Calculated properties

HSE06 (partly with r2SCAN force constants) + T-matrix and Boltzmann transport predicts that Pd_{Si} in 4H-silicon carbide (4H polytype, hexagonal (h) Si site, charge -1, 3 unpaired electrons, no free-carrier scattering, averaged over directions) (remark: the same calculation in r2SCAN missed its lab check on dopants that give free carriers; the defect's scattering is probably a little low; leaves out scattering by the defect's spin or reorientation; from a small supercell, whose images affect the defect strongly) has a defect concentration at which κ_latt(300 K) is 10% below its defect-free value of 1.2e+18 cm⁻³ and a defect concentration at which κ_latt(300 K) is 50% below its defect-free value of 4.1e+19 cm⁻³. B2GP-PLYP-D3(BJ)//ωB97X-D3(BJ) predicts that Cl⁺ fragment ion production via e⁻ + ScCl3(PH3) → ScCl2(PH3) + Cl⁺ + 2e⁻ in the gas phase (remark: not checked against measurements) has a reaction threshold energy from thermochemistry at 0 K of 18.29 eV. rev-vdW-DF2 gives the reaction Ru(dmbd)(CO)3(g) + 15/2 O2(g) → Ru(s) + 9 CO2(g) + 5 H2(g) (dmbd: 2,3-dimethylbutadiene) (remark: this method missed its lab check, putting depositions too far uphill) an electronic energy of reaction of -29.73 eV, a Gibbs reaction energy at 200 °C, all gases at 1 bar each of -33.22 eV, a Gibbs reaction energy at 300 °C, all gases at 1 bar each of -33.80 eV and a Gibbs reaction energy at 400 °C, all gases at 1 bar each of -34.39 eV. ωB97M-V/SMD//B3LYP-D4 with no outer waters predicts that [Zr(C2H5O2)(OH)3(H2O)] in water (distorted octahedral, singlet, ligand bound by 1 alcohol O and 1 alcohol OH, protonated at coordinated alcohol O; ligand, in any protonation state: ethylene glycol) has a Wiberg bond order from Zr to the ligand's alcohol O of 0.73, a Wiberg bond order from Zr to the ligand's alcohol OH of 0.27, a Zr–OH Wiberg bond index (min) of 0.78, a WBI_max(Zr–OH) of 0.82 and a Wiberg bond index for Zr–O(aqua) of 0.25. unimolecular rate theory on ωB97M(2)//PBE0-D3(BJ) gives gaseous cyclo[CH2CHCHCH2CHCHCHCH] (10 Pa in 100 Pa of N2) (remark: the same calculation in ωB97M-V missed its lab check on main-group rates; faster routes may be missing) a log k upper limit (base 10, k in s⁻¹) for total one-step unimolecular decomposition at 100 °C of -27.5, a log k upper limit (base 10, k in s⁻¹) for total one-step unimolecular decomposition at 200 °C of -18.1, a log k upper limit (base 10, k in s⁻¹) for total one-step unimolecular decomposition at 300 °C of -12.0, a log k upper limit (base 10, k in s⁻¹) for total one-step unimolecular decomposition at 400 °C of -7.6 and a temperature for an upper-limit total one-step unimolecular decomposition rate of 0.01 s⁻¹ of 600 °C. ωB97M-V/C-PCM//B3LYP-D4 predicts that the aqueous reaction HF + H16Ge10O2 (SMILES [OH][Ge]1([OH])[GeH]2[GeH2][GeH]3[GeH2][GeH]([GeH2]2)[GeH2][GeH]1[GeH2]3) → H17FGe10O2 (SMILES [OH][Ge]([OH])([F])[GeH]1[GeH2][GeH]2[GeH2][GeH2][GeH2][GeH]([GeH2]2)[GeH2]1) (undissociated molecules at 1 mol/L in pure water, no explicit solvent) (remark: checked against only a few measurements) has a Gibbs free energy change for the reaction at 25 °C of -2.7 kJ/mol. B3LYP-D4/C-PCM predicts that transition state 2 for aqueous-phase rupture of the Si–O bond by H₂O in a Si(OSiH3)2(OH)-OSiH3 cluster representing SiO2 (3 further explicit waters, in pure water, associative path; at this point: H transfer) has a Si–O(leaving group) distance of 1.758 angstrom and a magnitude of the imaginary wavenumber of 412 cm⁻¹. ωB97M(2) with measured sublimation enthalpies predicts that the reaction Ir(acac)(CO)2(g) + 6 HCOOH(g) → Ir(s) + 13 CO(g) + 13/2 H2(g) + 3 H2O(g) (acac: acetylacetonate) (remark: the same calculation in ωB97M-V missed its lab check) has a ΔHr at 298 K of 8.86 eV. transition-state theory on ωB97M-V//r2SCAN+rVV10 predicts that the reaction O-H* + Ru(dmpd)2 → O-Ru(dmpd)* + Hdmpd (Ru(dmpd)2 = bis(2,4-dimethylpentadienyl)ruthenium) at a full inhibitor layer of acetic acid (bound by AcOH + OH* → C2H3O2* + H2O; 3.4 per nm²) on amorphous SiO2 with 4.1 OH/nm² (1.45 nm² cell, gas at 10 Pa) (remark: not checked against measurements; from a constrained structure, not a true saddle; one patch of a glass that a learned potential made; the slab has a lower form; with estimated vibrations) has a log10(net TOF / s⁻¹) at 150 °C, without competing reactions of -9.4, a log10(net TOF / s⁻¹) at 250 °C, without competing reactions of -7.9 and a log10(net TOF / s⁻¹) at 350 °C, without competing reactions of -6.9. rev-vdW-DF2 predicts that the reaction AlH3Cl* → AlH2Cl* + H* on Al-terminated RuAl(100) has an Al-H bond length in the transition state (breaking bond) of 3.84 angstrom, a modulus of the imaginary harmonic frequency of the transition structure on a rigid slab of 100 cm⁻¹, a Bader charge on the adsorbate in the transition state (net) of -1.22 e and a zero-point energy correction to the forward activation energy of -0.09 eV. r²SCAN gives oxygen vacancy in amorphous In–Ga–Zn–O (In:Ga:Zn = 3:1:2) (168-atom sample no. 1, Fermi level at the conduction band minimum, against ½O2) (remark: a learned potential made the glass; not checked against measurements; corrected for the glass's own relaxation) an E_f + Em (lowest formation energy, long-range migration barrier), q = +2 of 2.37 eV. ωB97X-D3(BJ) gives gaseous HfCl3(OCH2CF3)⁻ (doublet, anion of: trichloro(2,2,2-trifluoroethoxo)hafnium) a length of the shortest bond between central Hf and ligand Cl of 2.424 angstrom, a maximum Hf–Cl distance (central atom to ligand) of 2.436 angstrom, a Hf–O interatomic distance of 1.985 angstrom, a smallest Cl–Hf–Cl valence angle of 93 degrees, a maximum bond angle θ(Cl-Hf-Cl) of 150 degrees and a minimum Cl-Hf-O angle of 89 degrees. CCSD(T)//ωB97X-D3(BJ) predicts that the gas-phase dissociative electron attachment e⁻ + RuCl3(NH2) → RuCl2(NH2)⁻ + Cl (remark: not checked against measurements; some of this molecule's thresholds have a large triples correction) has a reaction threshold energy from thermochemistry at 0 K of 0.12 eV. rev-vdW-DF2 gives the reaction COOH* → CO* + OH* on Mo/Si-terminated tetragonal MoSi2(110) a C-O bond length in the transition state (breaking bond) of 1.47 angstrom, a modulus of the imaginary harmonic frequency of the transition structure on a rigid slab of 97 cm⁻¹, a Bader charge on the adsorbate in the transition state (net) of -0.62 e and a zero-point energy correction to the forward activation energy of -0.08 eV. r2SCAN with half a core hole gives an O atom (neighbours In at 2.08 Å (which has 5 O), In at 2.13 Å (5 O), In at 2.38 Å (6 O), In at 2.64 Å (6 O); 3.89 Å from the defect) at an O vacancy (charge 0; the missing O was bonded to 4 In; nearest metals In at 1.8 Å, In at 2.2 Å, In at 2.9 Å, In at 3.0 Å and In at 3.1 Å) in In2O3 with an amorphous structure (remark: such values missed their lab check; a learned potential made the glass; it may ionize in a larger cell; includes a lasting rearrangement of the glass) an O K-edge absorption onset shift relative to the same atom without the defect of 0.20 eV and an O K-edge absorption centroid shift relative to the same atom without the defect of -0.06 eV. ωB97X-D3(BJ) predicts that gaseous GeH2(C2H4)⁺ (doublet, cation of: (ethylene)dihydridogermanium) has an E_ZPE of 1.863 eV.